Calculated properties

When a (11-20)-oriented surface of rhombohedral HfTaO4 [No. 166] (3.5-Å-thick slab) is calculated with SevenNet-l3i5 (machine-learned potential), the γ_surf is 0.74 J m⁻².
We ran vdW-DF2 on a (111)-oriented surface of cubic Cu2O [No. 224] (4.9-Å-thick slab) and found that its γ_surf is 0.83 J m⁻².